Formula & Symmetry & Functional & Result \\
\hline
Be$_{10}$O$_7$N$_2$ & R3m & DFT-PBE & net magnetization 0.00 μB per atom \\
SrTa2NbO6 & Immm & DFT-r2SCAN & average volume per atom 12.5 Å^3/atom \\
LuSb3O8 & C2 & r²SCAN+rVV10 & formation energy -2.07 eV atom⁻¹ \\
Na$_2$ThN$_2$ & P$\bar{3}$m1 & DFT-r2SCAN & net magnetization 0.00 μB per atom \\